Computed values

*CNH2 → *CNH + *H on the Al/Ru-terminated RuAl(110) facet was studied in rev-vdW-DF2, where its N-H distance in the transition state (breaking bond) equals 1.46 Å, its magnitude of the transition state's imaginary frequency (rigid slab) equals 1140 cm-1, its net Bader charge on the adsorbate in the transition state equals -0.52 e and its zero-point correction to the forward barrier equals -0.20 eV.